Simulation summary

| Crystal | System | Theory | Remark | Substitution energy (C taken from gaseous CH4 minus 2 H2, Ru returned to solid Ru) [eV] |
|---|---|---|---|---|
| C in place of one Ru atom 4.6 Å below the Ru(10-10) surface | C relaxes off the site | rev-vdW-DF2 | this method missed its lab check on pure metals | 4.56 |